HCOO adsorbed on Ru(10-15) precovered with 1.8 (Cp) per nm², 1.69 nm² cell by RPBE//rev-vdW-DF2 (remark: the same calculation in rev-vdW-DF2 missed its lab check on clean surfaces; the clean surface's cell may differ in width) -> weakening of adsorption relative to the clean surface (positive if weaker) -0.02 eV